DFT results

We ran DD-RSH-CAM on interstitial Si in α-GeTe in R3m (remark: a lower state may be missing; spin-orbit coupling matters here, and is left out; may be too deep; a charge may not be stable; this method missed its lab check) and found that its transition level ε(1−/2−) measured from the VBM is 0.41 eV and its transition level ε(1−/2−) measured down from the CBM is 0.13 eV. When Sb on Hf's site in HfZrO4 in Cmmm is calculated with DD-RSH-CAM (remark: this method missed its lab check), the transition level ε(1+/1−) measured from the VBM is 4.32 eV and the transition level ε(1+/1−) measured down from the CBM is 2.14 eV. We ran r2SCAN with HSE06 band edges + a polaron self-interaction correction on Ge on Ti's site in tetragonal BaTiO3 in P4mm (remark: the perfect host is probably unstable at 0 K; the host's gap is unsure) and found that its transition level ε(1+/0) measured from the VBM is 0.48 eV and its transition level ε(1+/0) measured down from the CBM is 2.83 eV. When a single vacancy in diamond-cubic Ge in Fd-3m (spin magnetic moments of 0 and 1 μB in charge states 0 and -1, respectively) is calculated with DFT-HSE06 (remark: the spin is unsure), the transition level ε(0/1−) measured from the VBM is 0.22 eV and the transition level ε(0/1−) measured down from the CBM is 0.57 eV. We ran DD-RSH-CAM on a magnesium-on-yttrium substitution in rhombohedral YOF (remark: the carriers may be the host's own; a charge may not be stable; the host's gap may be too wide; this method missed its lab check) and found that its transition level ε(2+/1+) measured from the VBM is 2.26 eV and its transition level ε(2+/1+) measured down from the CBM is 6.26 eV. We ran r2SCAN+rVV10 + spin-orbit coupling on adsorbed Se atom (Se_ad) on free-standing monolayer 1T-PtSe2 (remark: depends on the cell's size; such values missed their lab check) and found that its transition level ε(1+/0) measured from the VBM is -0.50 eV, its transition level ε(1+/0) measured down from the CBM is 1.90 eV, its vacuum-referenced (+1/0) charge transition level is -6.26 eV, its transition level ε(0/1−) measured from the VBM is 1.75 eV, its transition level ε(0/1−) measured down from the CBM is -0.35 eV and its vacuum-referenced (0/-1) charge transition level is -4.00 eV. When a silicon-site vacancy in sinoite (Si2N2O) (spin magnetic moments of 0 and 1 μB in charge states -2 and -3, respectively, metastable in charge state -2) is calculated with DFT-r2SCAN (remark: this method missed its lab check), the transition level ε(2−/3−) measured from the VBM is 2.67 eV and the transition level ε(2−/3−) measured down from the CBM is 2.96 eV. When a magnesium substitutional in diamond cubic Si in Fd-3m (lowest-energy configuration for each charge state) is calculated with DD-r2SCAN (remark: the spin is unsure), the transition level ε(1+/0) measured from the VBM is 0.20 eV, the rate of change with pressure of E_T − E_V for the (+1/0) level is -5 meV/GPa and the pressure coefficient of the (+1/0) transition level relative to the conduction band, as depth below the CBM is -12 meV/GPa. Experimentally, Si (Fd-3m) has a defect level below the conduction band of 0.103 eV (for Mg, donor). We ran DFT-HSE06 on Ti on B's site in BN in F-43m (remark: less sure for a partly filled d or f shell; the host's gap may be too narrow; this method missed its lab check) and found that its transition level ε(1+/0) measured from the VBM is 3.25 eV, its transition level ε(1+/0) measured down from the CBM is 2.54 eV, its transition level ε(0/1−) measured from the VBM is 5.43 eV and its transition level ε(0/1−) measured down from the CBM is 0.36 eV. We ran DFT-HSE06 on a titanium-on-yttrium substitution in cubic Y2O3 (Wyckoff 8a site, 6-fold coordinated by O, mean neighbour distance 2.28 Å) (remark: less sure for a partly filled d or f shell; the host's gap may be too narrow; this method missed its lab check) and found that its transition level ε(1+/0) measured from the VBM is 3.65 eV and its transition level ε(1+/0) measured down from the CBM is 2.00 eV. We ran G0W0 from r2SCAN + r2SCAN relaxation energies on As on C's site in B4C in Cm (on the 2a site with 6 B neighbours at a mean 1.74 Å) (remark: the host's gap may be too narrow; not converged with the cell's size; not checked against measurements) and found that its transition level ε(1+/1−) measured from the VBM is 3.23 eV. When a defect pair of hydrogen at an interstitial site and a gallium-site vacancy in monoclinic InGaZnO4 in P2/m (ordered cations, spin moment of 1 μB in the +1 charge state and 0 μB in the 0 charge state) is calculated with DFT-HSE06 (remark: one charge is never the lowest (negative U)), the transition level ε(1+/0) measured from the VBM is 1.43 eV and the transition level ε(1+/0) measured down from the CBM is 1.59 eV. When an adatom of W on free-standing monolayer WS2 (2H) under 2% biaxial compression is calculated with r2SCAN+rVV10 (remark: the same atoms are lower as another defect; such values missed their lab check), the transition level ε(1+/0) measured from the VBM is 0.57 eV, the transition level ε(1+/0) measured down from the CBM is 1.54 eV, the vacuum-referenced (+1/0) charge transition level is -5.30 eV, the transition level ε(0/1−) measured from the VBM is 2.16 eV, the transition level ε(0/1−) measured down from the CBM is -0.05 eV and the vacuum-referenced (0/-1) charge transition level is -3.71 eV. We ran dielectric-dependent range-separated hybrid r2SCAN on C_S in free-standing monolayer Janus 2H-MoSSe (remark: such values missed their lab check) and found that its transition level ε(1+/0) measured from the VBM is 0.15 eV, its transition level ε(1+/0) measured down from the CBM is 2.45 eV, its vacuum-referenced (+1/0) charge transition level is -6.19 eV, its transition level ε(0/1−) measured from the VBM is 1.71 eV, its transition level ε(0/1−) measured down from the CBM is 0.88 eV and its vacuum-referenced (0/-1) charge transition level is -4.62 eV. We ran DD-RSH-CAM + a hydrogenic model with r2SCAN's band mass on a carbon-on-antimony substitution in GaSb-I (remark: an unsure finite-size correction; spin-orbit coupling matters here, and is left out; this method missed its lab check) and found that its transition level ε(0/1−) measured from the VBM is 0.02 eV and its transition level ε(0/1−) measured down from the CBM is 1.00 eV. We ran HSE06 on r2SCAN geometries on interstitially incorporated Ru in amorphous Nb2O5 (average of the lowest-energy sites of the cells) (remark: not checked against measurements; a learned potential made the glass) and found that its transition level ε(4+/3+) measured from the VBM is 2.00 eV and its transition level ε(3+/2+) measured from the VBM is 2.41 eV.